HfO2 (space group Pca21), Lu on Hf's site, charge 0, spin 1/2, about C1 symmetry, nucleus: O with 2 Hf at 2.03 to 2.14 Å and 1 Lu at 2.43 Å, 2.34 Å from the atom with the most spin; DFT-HSE06 (remark: a lower, rearranged state exists; the defect's images may have set the spin's place; the electron may be partly the host's own); p contribution to the site's PAW-sphere spin magnetisation: 0.360 electrons
H/Si(001)-(2×1), band of the bend of GeH bonded to three Si (2 modes per cell) at the reacting site after the step H* + H* → H2(g) (with one atom from each of two neighbouring top atoms that aren't dimerised (SiH-H and GeH-H); each site atom also has an outer H), 2.4 nm² cell; rev-vdW-DF2 (remark: not checked against measurements; the product may have lower forms); IR band intensity per simulation cell (electric field along the surface normal): 0.2 km/mol
amorphous SiO2 with a surface Si-CH3 density of 4.1 nm⁻², C atom (in a molecule with no bond to the surface; bonded to H and 2 C; one of 5 alike) of intact adsorbed SiPh(OMe)3, coverage 0.69 per nm²; r2SCAN ΔSCF on r2SCAN+rVV10 geometries (remark: not checked against measurements; one small patch, and a learned potential made the glass); core-level C 1s binding-energy shift (relative to C bonded to H and 2 C in gaseous SiPh(OMe)3, a mean over 5 such atoms): -1.03 eV; initial-state part of the C 1s shift (relative to C bonded to H and 2 C in gaseous SiPh(OMe)3, a mean over 5 such atoms): -0.19 eV; final-state (screening) part of the C 1s shift (relative to C bonded to H and 2 C in gaseous SiPh(OMe)3, a mean over 5 such atoms): -0.84 eV
Te on Si's site near the interface of pseudomorphic Si0.75Ge0.25 on Si(001), 2.1 Å into the Si0.75Ge0.25 from interface 1, at a site bonded to 4 Si; DFT-r2SCAN (remark: one site in one model; shallow levels aren't counted; includes a wider rearrangement of the stack); lowest-energy charge state with the Fermi level at the Si0.75Ge0.25 valence band edge: 2 e; equilibrium charge state with EF at the conduction band edge of Si0.75Ge0.25: 0.00 e